formula	symmetry	expt.	method	result
Sc-Ti-Ag compound ScTiAg4	P4/mmm	-	r2SCAN meta-GGA	largest magnetic moment from the spin density integrated over an atomic sphere 0.73 Bohr magnetons
Cr-Co-Ga compound Cr3Co2Ga2	R3m	-	r2SCAN meta-GGA	largest magnetic moment from the spin density integrated over an atomic sphere 2.64 Bohr magnetons
Ta-Co-Pd compound Ta2Co2Pd	P4/mbm	-	r2SCAN meta-GGA	largest magnetic moment from the spin density integrated over an atomic sphere 0.58 Bohr magnetons; mean spin-splitting energy over the uppermost 1 eV of the occupied bands 0.059 eV; avg. spin splitting (CBM to CBM + 1 eV) 0.067 eV; largest transport spin polarization 32 %
ludwigite-type Ni2GaO2(BO3)	-	-	r2SCAN+U	largest magnetic moment from the spin density integrated over an atomic sphere 1.70 Bohr magnetons; mean spin-splitting energy over the uppermost 1 eV of the occupied bands 0.008 eV; avg. spin splitting (CBM to CBM + 1 eV) 0.003 eV; energy by which the best altermagnetic configuration is favored over the best non-altermagnetic one 0.8 meV per magnetic atom
Ti6Pt5Ga	C2/m	-	r2SCAN meta-GGA	largest magnetic moment from the spin density integrated over an atomic sphere 0.65 Bohr magnetons; energy by which the best altermagnetic configuration is favored over the best non-altermagnetic one -41 meV per magnetic atom
CsCrP2O2Se5	P1	-	r2SCAN+rVV10	largest magnetic moment from the spin density integrated over an atomic sphere 2.43 Bohr magnetons
V12PtAl3	Pmmm	-	r2SCAN meta-GGA	largest magnetic moment from the spin density integrated over an atomic sphere 0.75 Bohr magnetons
ZnMnGa4S8 (zinc manganese gallium sulfide)	P-4	-	r2SCAN meta-GGA	largest magnetic moment from the spin density integrated over an atomic sphere 4.18 Bohr magnetons
MgMn2O4 (magnesium manganese oxide)	Imma	-	r2SCAN+U	largest magnetic moment from the spin density integrated over an atomic sphere 3.92 Bohr magnetons; energy by which the best altermagnetic configuration is favored over the best non-altermagnetic one -25 meV per magnetic atom
K2WOCl5	I4mm	-	r2SCAN+U+rVV10	largest magnetic moment from the spin density integrated over an atomic sphere 0.33 Bohr magnetons
Li2Tl2PaSe4 (lithium thallium protactinium selenide)	C2/m	-	r2SCAN+rVV10	largest magnetic moment from the spin density integrated over an atomic sphere 0.97 Bohr magnetons
Ti4VS8 (titanium vanadium sulfide)	C2/m	-	r2SCAN meta-GGA	largest magnetic moment from the spin density integrated over an atomic sphere 1.97 Bohr magnetons
Ce3Pd6Sb5 (cerium palladium antimonide)	Pmmn	-	r2SCAN meta-GGA	largest magnetic moment from the spin density integrated over an atomic sphere 0.99 Bohr magnetons
TlAuPuTe3 (thallium gold plutonium telluride)	Cmcm	-	r2SCAN+rVV10	largest magnetic moment from the spin density integrated over an atomic sphere 4.69 Bohr magnetons; energy by which the best altermagnetic configuration is favored over the best non-altermagnetic one -14 meV per magnetic atom
Zr2FeCoIr2Al2	P-4m2	-	r2SCAN meta-GGA	largest magnetic moment from the spin density integrated over an atomic sphere 1.45 Bohr magnetons
Na2NpTeO7	Ama2	-	r2SCAN meta-GGA	largest magnetic moment from the spin density integrated over an atomic sphere 0.85 Bohr magnetons; mean spin-splitting energy over the uppermost 1 eV of the occupied bands 0.029 eV; avg. spin splitting (CBM to CBM + 1 eV) 0.010 eV
MnGa2Br6 (manganese gallium bromide)	C2/c	-	r2SCAN+U+rVV10	largest magnetic moment from the spin density integrated over an atomic sphere 4.48 Bohr magnetons
V3AsTe3	P6_3/m	-	r2SCAN meta-GGA	largest magnetic moment from the spin density integrated over an atomic sphere 1.66 Bohr magnetons
Ti-V-Ir compound Ti2VIr	P4_2/mmc	-	r2SCAN meta-GGA	largest magnetic moment from the spin density integrated over an atomic sphere 0.29 Bohr magnetons; mean spin-splitting energy over the uppermost 1 eV of the occupied bands 0.058 eV; avg. spin splitting (CBM to CBM + 1 eV) 0.097 eV; energy by which the best altermagnetic configuration is favored over the best non-altermagnetic one 1.1 meV per magnetic atom
rutile FeF2	-	ordered moment 4 μB (for Fe, 23 K)	r2SCAN+U	largest magnetic moment from the spin density integrated over an atomic sphere 3.45 Bohr magnetons; mean spin-splitting energy over the uppermost 1 eV of the occupied bands 0.014 eV; avg. spin splitting (CBM to CBM + 1 eV) 0.020 eV; energy by which the best altermagnetic configuration is favored over the best non-altermagnetic one 8.9 meV per magnetic atom
Mn-Pd-Sn compound MnPd4Sn	C2/m	-	r2SCAN meta-GGA	largest magnetic moment from the spin density integrated over an atomic sphere 4.15 Bohr magnetons
NiRuRh6	P4/mmm	-	r2SCAN meta-GGA	largest magnetic moment from the spin density integrated over an atomic sphere 0.82 Bohr magnetons
PdZrF6 (palladium zirconium fluoride)	P-31c	-	r2SCAN meta-GGA	largest magnetic moment from the spin density integrated over an atomic sphere 1.46 Bohr magnetons
Ti-Mn compound TiMn2	P6_3/mmc	-	r2SCAN meta-GGA	largest magnetic moment from the spin density integrated over an atomic sphere 2.85 Bohr magnetons; energy by which the best altermagnetic configuration is favored over the best non-altermagnetic one -101 meV per magnetic atom